| Formula | Symmetry | System | Theory | Average outward displacement of the defect's nearest neighbors [angstrom] | Maximum host-atom displacement Δr_max [angstrom] |
|---|---|---|---|---|---|
| tetragonal Ni1 Rh4 Sb3 Sr2 | P-4m2 | neutral antimony vacancy defect (4-fold site), supercell size: 30 atoms | r²SCAN | -0.528 | 1.357 |
| cubic Au1 Cu4 Sn1 | F-43m | neutral tin vacancy defect, supercell size: 24 atoms | r²SCAN | -0.068 | 0.300 |
| rhombohedral Au4 Ba3 | R-3 | neutral barium vacancy defect, supercell size: 28 atoms | r²SCAN | 0.076 | 0.789 |
| trigonal C3 Ta5 V1 | P3m1 | neutral tantalum vacancy defect (site 2 of 5), supercell size: 36 atoms | r²SCAN | 0.062 | 0.089 |
| cubic Ba1 Ca3 Pd1 | Pm-3m | neutral palladium vacancy defect, supercell size: 40 atoms | r²SCAN | 0.041 | 0.041 |
| Y10Sn3As3 | P-62m | neutral As-on-Sn antisite, 32-atom cell | r²SCAN | -0.043 | 0.087 |
| hexagonal Co1 Mo1 P2 | P6₃/mmc | neutral cobalt-on-phosphorus antisite, supercell size: 32 atoms | r²SCAN | 0.131 | 0.220 |
| cubic Mn4 Ta1 Zn1 | F-43m | neutral zinc-on-tantalum antisite, supercell size: 24 atoms | GGA-PBEsol | -0.012 | 0.015 |